Simulation summary

Ba2HoSbO6 [Fm-3m] / HSE06 (remark: not the ground state; doubtful: the run may have ended in a false, metastable or unconverged electronic or spin state) / calculated E$_{gap}$: 0.00 eV
Li$_2$ScO$_6$I [R-3, #148], under an applied pressure of 8 GPa / HSE06 / calculated E$_{gap}$: 4.85 eV
Rb$_2$SeCl$_4$Br$_2$ [I4/mmm, #139] / rMGGAC / calculated E$_{gap}$: 2.45 eV
Sc$_3$GeSe$_2$ [Immm, #71] / LDA (VWN) / calculated E$_{gap}$: 0.00 eV